Within ωB97M-V/SMD//B3LYP-D4 with no outer waters, the aqueous conversion of [Fe(C3H5NO2S)(H2O)3]⁺ (octahedral, sextet, ligand bound by 1 amine N, 1 carboxyl O and 1 thiol S) to [Fe(C3H5NO2S)(H2O)4]⁺ (octahedral, sextet, ligand bound by 1 amine N and 1 thiol S) (balanced by liquid water; ligand, in any protonation state: L-cysteinate) (remark: not checked against measurements; a ligand is largely a radical, so the oxidation state is only formal) is found to have a Gibbs energy change under standard-state conditions at 25 °C of 26.3 kJ mol⁻¹.

H_i in a-In-Ga-Zn-O (In:Ga:Zn = 2:1:1) (site average, O bonded to 3×In + 1×Ga) was studied in r²SCAN (remark: a learned potential made the glass; not checked against measurements), where its energy offset from the mean O site, q = +1 equals 0.18 eV.

Within LAK on r2SCAN geometries, an O atom (bonded to 3 Ga; 2.99 Å from the defect) at an O vacancy (charge 0; the missing O was bonded to 3 Ga; nearest metals Ga at 1.3 Å, Ga at 1.7 Å, Ga at 2.4 Å, Ga at 3.3 Å and Ga at 3.7 Å) in amorphous form of Ga2O3 (remark: such values missed their lab check; a learned potential made the glass) is found to have a nuclear quadrupole coupling constant C_Q of ¹⁷O of 4.21 MHz.

Within a collision-limit estimate on r2SCAN-D4//PBE0-D3(BJ), the gas-phase reaction Se(SiMe3)2 → Se(SiMe3) + SiMe3 (remark: not checked against measurements) is found to have a maximum possible log10 k∞ at 200 °C, k∞ in s⁻¹ of -16.7, a maximum possible log10 k∞ at 300 °C, k∞ in s⁻¹ of -10.4 and a maximum possible log10 k∞ at 400 °C, k∞ in s⁻¹ of -5.9.

F adsorbed on clean AlN(10-10), coverage 19.4 nm⁻² (0.93 nm² slab cell) was studied in RPBE//r2SCAN+rVV10 (remark: a rebuilt layer, which a real surface needn't reach), where its vacuum level shift relative to the unmodified surface, referenced to the electrostatic potential deep in the slab equals 2.25 eV.

Within harmonic transition-state theory on optB88-vdW//rev-vdW-DF2, the process Mo(NH2)Br4(a) → Mo(HBr)(NH)Br3(a) on a β-Mo2N(001) slab terminated by Mo/N (remark: the same calculation in rev-vdW-DF2 missed its lab check on barriers) is found to have a log10(k1/s⁻¹), forward step, T = 200 °C of -3.1, a log10(k1/s⁻¹), forward step, T = 300 °C of -0.2, a log10(k1/s⁻¹), forward step, T = 400 °C of 1.9 and a log10(k_rev/s⁻¹) at 300 °C of 10.1.

Within r2SCAN-D4//ωB97X-D3(BJ), the gas-phase dissociative ionization e⁻ + Ga(NH2) → Ga + NH2⁺ + 2 e⁻ (remark: not checked against measurements) is found to have a 0 K thermochemical limit for the reaction of 14.65 eV.

Within r²SCAN, the (As_Te–H_i) defect complex in CdTe (charge 0, C3v symmetry, atom: the defect's H, with 1 As and 1 Cd as neighbours) is found to have a bond angle θ(As-H-Cd) of 180 degrees.

Within B2GP-PLYP-D3(BJ)//ωB97X-D3(BJ), the gas-phase dissociation SiF(OMe) → Si(OMe) + F (remark: not checked against measurements) is found to have a D_0 of 6.46 eV.

Within B2GP-PLYP-D3(BJ)//ωB97X-D3(BJ), the gas-phase dissociation GeH2(OMe) → GeH2 + OCH3 (remark: not checked against measurements) is found to have a D_0 of 2.70 eV.

N on O's site in amorphous Ga-Zn oxide (Ga:Zn = 1:5) (at an O site originally bonded to Ga at 1.87 Å, Zn at 2.02 Å, Zn at 2.03 Å, Zn at 2.12 Å) was studied in HISS (remark: a learned potential made the glass; not checked against measurements, and a related check on crystals missed; a single hole may be bound too weakly; one site in one model), where its effective Hubbard correlation energy U of the defect equals 0.49 eV.

Within r2SCAN+rVV10//rev-vdW-DF2, CH2NC* + O* -> CHNC* + OH* on Ni (111) (remark: not checked against measurements) is found to have a reaction energy with each species adsorbed separately of 0.05 eV.

Within PBEsol, wurtzite AlN doped with 33.3% Y on the cation sites (film orientation (0001), -1% biaxial strain, Al32Y16N48 simulation cell, one quasi-random structure) (remark: the same calculation in r2SCAN+rVV10 missed its lab check) is found to have a squared thickness-mode coupling factor k_t² of 12.9 %.

Randomly located aluminum vacancy defects (V_Al) in cubic ScAl in Pm-3m, #221 (defect-to-lattice-site ratio 6.1:100, corresponding to 12% of the aluminum positions) was studied in PBEsol, where its closest Al···Al contact equals 2.87 Å, its shortest Al–Sc distance equals 2.79 Å and its closest Sc···Sc contact equals 3.07 Å.

the cubic NiSi2(111) surface in Fm-3m, #225 (outer planes as cut: Ni/Si/Si/Ni at depths of 0.0/0.8/2.4/3.1 Å) was studied in RPBE//rev-vdW-DF2 (remark: not checked against measurements), where its surface formation energy (at mid-range chemical potentials) equals 1.6 J/m².

a single water molecule incorporated molecularly or as two hydroxyl groups in amorphous indium gallium zinc oxide (In:Ga:Zn = 1:3:6) (at a site beside a void where it rests at charge 0 as two hydroxyls, with O bonded to Zn at 2.02 Å, Zn at 2.12 Å, In at 2.28 Å, and O bonded to Zn at 1.97 Å, Ga at 1.99 Å, Fermi level at the conduction band minimum, against water vapour) was studied in HSE06 (relaxed in HSE06) (remark: a learned potential made the glass; not checked against measurements, and a related check on crystals missed; without dispersion; one site in one model), where its formation energy at charge 0 equals -0.93 eV.